First-principles data

- gaseous Ti(NMe2)(OH)2, name: (dimethylamido)dihydroxotitanium: ωB97M-V//ωB97X-D3(BJ) (remark: not checked against measurements; a ground state's spin is unsure) EA_ad 0.05 eV, VDE of the anion 0.60 eV
- dried amorphous SiO2 with 1.4 × 10¹⁴ free OH/cm² and strained, exposed surface Si, reaction O-H* + PH3 → O-PH2* + H2, surface cell area 1.45 nm²: HSE06-D3(BJ)//r2SCAN+rVV10 (remark: r2SCAN+rVV10 missed its lab check on barriers; one patch of a glass that a learned potential made; other bonds change too; the slab has a lower form) activation barrier from the adsorbed state 3.34 eV, transition-state level, with the zero of energy at the separated reactants 2.62 eV
- clean (100)-oriented tungsten surface, one impact of a neutral 15 eV He atom, normal incidence, impact parameters 1.63 Å to top-layer W and 1.06 Å to W at depth 1.5 Å, slab at 0 K, depth measured from the topmost host atom, positive inward: r2SCAN molecular dynamics (remark: one trajectory, not a mean) projectile–nearest-atom separation at 16.3 fs 1.31 angstrom, projectile–nearest-atom separation at 20 fs 1.55 angstrom, projectile–nearest-atom separation at 23.6 fs 1.18 angstrom, projectile–nearest-atom separation at 32.7 fs 1.38 angstrom, projectile–nearest-atom separation at 69 fs 1.63 angstrom, projectile–nearest-atom separation at 100.7 fs 1.52 angstrom
- the gas-phase dissociation GaMe2(hfac)⁻ → GaMe(hfac) + CH3⁻, hfac: hexafluoroacetylacetonato: ωB97M-V//ωB97X-D3(BJ) (remark: not checked against measurements) fragmentation energy at 0 K 4.89 eV
- CH3C(CH2)CH2/RuAl(100) (Al-terminated): r2SCAN+rVV10//rev-vdW-DF2 (remark: the same calculation in rev-vdW-DF2 missed its lab check) formation energy referenced to gas-phase CH4 and H2 2.89 eV
- wurtzite GaN with Zn on 8.33% of the cation sites and Ta on 4.17% of the cation sites, stress-free, one quasi-random Ga42Zn4Ta2N48 cell, single domain: r2SCAN+rVV10 (remark: not checked against measurements) e33 piezoelectric coefficient 0.86 C/m², e31 piezoelectric coefficient -0.42 C/m², e15 piezoelectric coefficient -0.29 C/m², effective e31 of a clamped film -0.66 C/m²
- amorphous In-Ga-Zn oxide (In:Ga:Zn = 10:1:1), H atom (neighbours In at 1.84 Å (which has 5 O), In at 2.01 Å (3 O); nearest O at 2.69 and 2.73 Å) at an O vacancy holding two H (charge 0; as two H on metals; the missing O was bonded to 3 In; nearest metals In at 1.7 Å, In at 2.3 Å, In at 2.3 Å, In at 3.1 Å and In at 3.6 Å): HSE06 on r2SCAN geometries (remark: such values missed their lab check, which had only other elements; a learned potential made the glass) ²H quadrupole coupling C_Q (eQV_zz/h) 0.051 MHz, quadrupole asymmetry parameter η 0.38
- partially Cl-substituted Si(111):H (one H per top Si atom, 5.2 H nm⁻² exchanged for Cl), reaction H(surface) + HCl(g) → Cl(surface) + H2(g), 1.15 nm² supercell: rev-vdW-DF2//r2SCAN+rVV10 (remark: r2SCAN+rVV10 missed its lab check on metals) coverage-averaged reaction energy, 0 → this coverage -0.84 eV, avg. reaction energy, initial coverage 2.6 nm⁻², final coverage as stated -0.80 eV
- freestanding (111)-oriented HfO2 thin film 5 cation layers thick, cut from the ferroelectric orthorhombic Pca2_1 phase, clean slab with relaxed in-plane lattice vectors, areas from the initial (as-cut) cell, polar axis along [001]: r2SCAN+rVV10 (remark: not checked against measurements) energy of the parent bulk crystal relative to the bulk monoclinic (P21/c) phase 44.8 meV per cation, vacuum level of the positively polarized surface relative to the negatively polarized surface -2.40 eV
- amorphous InGaZnO4 of low density (4.75 g/cm³), H atom (of a hydroxyl; nearest O at 0.977 and 2.00 Å; its O has In at 2.24 Å (which has 6 O), In at 2.25 Å (6 O), In at 2.25 Å (5 O)) at interstitial H (charge +1; as a hydroxyl; nearest metals In at 2.8 Å, In at 2.8 Å, Ga at 2.8 Å, In at 2.9 Å and Ga at 2.9 Å): r2SCAN (remark: such values missed their lab check, which had only other elements; a learned potential made the glass) ²H quadrupole coupling C_Q (eQV_zz/h) 0.260 MHz, quadrupole asymmetry parameter η 0.03
- Si-O bond breaking by HCl(aq) in SiO2 modeled as a Si(OH)2F-OSiH3 cluster, explicit solvation by 3 extra waters, 1 molar etchant in preassociated form, direct channel, not via an adduct: ωB97M-V/SMD//B3LYP-D4 (remark: this method missed its lab check) electronic energy of the pre-reaction complex with respect to the separated reactants -41.9 kJ mol⁻¹, electronic energy of the transition state relative to the separated reactants (Si-Cl forms, Si-O breaks and 2 H transfers) 32.5 kJ/mol, ΔE_elec of the product complex vs. separated reactants 2.7 kJ mol⁻¹
- SrMgPt (Pnma), r2SCAN structure, axes b < a < c: LAK + Boltzmann transport with a constant relaxation time (remark: the same calculation in r2SCAN missed its lab check on Hall coefficients for a constant mean free path; the mean Hall coefficient's sign depends on the scattering that is assumed) low-field ordinary Hall constant at 295 K for a field applied along the a direction (positive if hole-like) -0.274 ×10⁻¹⁰ m³/C, weak-field ordinary Hall coefficient at 295 K with the magnetic field along the b axis 4.66 ×10⁻¹⁰ m³/C, ordinary Hall resistivity per unit field ρH/B at 295 K for weak B along c (negative for electron-like conduction) -0.679 ×10⁻¹⁰ m³/C, ordinary Hall coefficient R0 in the weak-field limit at 295 K, averaged over directions (negative for electron-like carriers) 1.24 ×10⁻¹⁰ m³/C